Simulation summary

rhombohedral Mg1 O6 Sn2 Zn1 in R3, No. 146
functional: PBEsol
remark: doubtful: it includes the strain energy of another functional's geometry
formation enthalpy: -1.94 eV/atom

trigonal Hf1 O6 Zr2 in P$\bar{3}$m1, No. 164
functional: r2SCAN
formation enthalpy: -3.78 eV/atom

K2CoFeF7 in Imma
functional: PBE+U
formation enthalpy: -2.79 eV/atom

monoclinic O9 Pb3 Ti2 Zr1 in Pm, No. 6
functional: LDA
remark: doubtful: it includes the strain energy of another functional's geometry
formation enthalpy: -2.72 eV/atom

rhombohedral Al2 N1 P1 in R3m, No. 160
functional: LDA
formation enthalpy: -0.79 eV/atom

trigonal Pd1 Ru1 Si6 Ti1 in P3m1, No. 156
functional: r2SCAN
remark: doubtful: it includes the strain energy of another functional's geometry
formation enthalpy: -0.27 eV/atom

TiNbCSi in R3m
functional: vdW-DF2
remark: doubtful: it includes the strain energy of another functional's geometry
formation enthalpy: -0.41 eV/atom

monoclinic S4 Sn1 Ta1 in P2/m, No. 10
functional: rev-vdW-DF2
formation enthalpy: -0.84 eV/atom

monoclinic Hf1 N4 Si2 in Cc, No. 9
functional: MACE-MPA-0 (machine-learned potential)
formation enthalpy: -1.15 eV/atom

monoclinic Cd8 S3 Se2 Te3 in Pm, No. 6
functional: MACE-MPA-0 (machine-learned potential)
formation enthalpy: -0.56 eV/atom

tetragonal Ag2 Au3 Cu7 in P$\bar{4}$m2, No. 115
functional: PET-OMat-S (machine-learned potential)
formation enthalpy: -0.01 eV/atom

hexagonal Be1 In2 P2 S1 in P$\bar{6}$m2, No. 187
functional: r2SCAN
formation enthalpy: -0.16 eV/atom

hexagonal Ga1 In1 S3 in P6$_3$/mmc, No. 194
functional: PET-OMAD-S (machine-learned potential)
formation enthalpy: -0.52 eV/atom

trigonal Ga7 In1 Se5 Te3 in P3m1, No. 156
functional: rev-vdW-DF2
remark: doubtful: it includes the strain energy of another functional's geometry
formation enthalpy: -0.44 eV/atom

Ge2Bi2STe4 in Cm
functional: PBE
formation enthalpy: -0.12 eV/atom

ZrWNbC3 in P3m1
functional: r2SCAN
remark: doubtful: it includes the strain energy of another functional's geometry
formation enthalpy: -0.56 eV/atom

Sc2InAlN4 in Cmmm
functional: PET-OMat-S (machine-learned potential)
formation enthalpy: -1.12 eV/atom

monoclinic Hg3 K2 Pb2 S8 in C2, No. 5
functional: PET-OMat-S (machine-learned potential)
formation enthalpy: -0.38 eV/atom

rock-salt CrN in Fm-3m
functional: PBE
remark: not the ground state; doubtful
formation enthalpy: -0.35 eV/atom
experiment: formation enthalpy -123.1 kJ/mol, or -0.6379 eV/atom (298 K)

trigonal Al4 Ga1 N12 P7 in P3m1, No. 156
functional: r2SCAN
formation enthalpy: -0.03 eV/atom

hexagonal Ag1 C12 Cd1 in P6/mmm, No. 191
functional: PET-OMAD-S (machine-learned potential)
formation enthalpy: 0.22 eV/atom

tetragonal Al1 Br4 Li1 in P$\bar{4}$m2, No. 115
functional: r2SCAN+rVV10
formation enthalpy: -1.30 eV/atom

Bi2InN3 in P-3m1
functional: LDA
remark: doubtful: it includes the strain energy of another functional's geometry
formation enthalpy: 0.46 eV/atom

NbMoSe4 in P-6m2
functional: r2SCAN
remark: doubtful: it includes the strain energy of another functional's geometry
formation enthalpy: -0.84 eV/atom